According to DFT-PBEsol, the band of the bend of OH bonded to two Ga (one mode per cell) at the reacting site after the step O-GaMe2* + H2O → O-GaMe(OH)* + CH4 (earlier: GaMe3 binds at O-H and loses Me as CH4) on a-InGaZnO₄ terminated by OH at an areal density of 6.9 nm⁻² (computational cell 1.2 nm² in area) (remark: such values missed their lab check in r2SCAN+rVV10; one small patch, and a learned potential made the glass; the product may have lower forms) has an ω_harm of 892 cm^-1. At the HSE06//r²SCAN+rVV10 level, the removal of one surface atom as SiBr4(g) on (101̄0)-oriented β-phase Si₃N₄ with 3 Br in place of each of 4.5 N atoms per nm² of its originally bare surface (periodic surface cell, 1.32 nm² in area) (remark: not checked against measurements; a rebuilt layer, which a real surface needn't reach; an upper bound) shows a removal energy of the most easily removed site found, with surface species providing any ligands of 3.12 eV.